Compound; Space group; Functional; Remark; Result
VAmSiO5; P-1; r2SCAN+U shifted to the HSE06 gap; -; 589 nm absorption coefficient due to k-conserving transitions 11 per μm
GeNTe; C2/m; r2SCAN+rVV10 shifted to the HSE06 gap; -; 589 nm absorption coefficient due to k-conserving transitions 92 per μm
Pt3ZnO6; Cmmm; r2SCAN shifted to the HSE06 gap; -; 589 nm absorption coefficient due to k-conserving transitions 6.6 per μm
Ca3GeN3; R-3; r2SCAN shifted to the HSE06 gap; -; "589 nm absorption coefficient due to k-conserving transitions 11 per μm; ideal solar cell efficiency for a 0.5 μm thick absorber with direct absorption only 20.0 %"
KFeCO7P; P21; r2SCAN+U shifted to the HSE06 gap; -; 589 nm absorption coefficient due to k-conserving transitions 9.9 per μm
Na2AuTeI6; P1; r2SCAN+rVV10 shifted to the HSE06 gap; -; 589 nm absorption coefficient due to k-conserving transitions 21 per μm
Pr2GeBrCl; P3m1; r2SCAN+rVV10 shifted to the HSE06 gap; 4f levels left out; 589 nm absorption coefficient due to k-conserving transitions 33 per μm
NiMgRbCl6; C2; r2SCAN+U+rVV10 shifted to the HSE06 gap; -; 589 nm absorption coefficient due to k-conserving transitions 11 per μm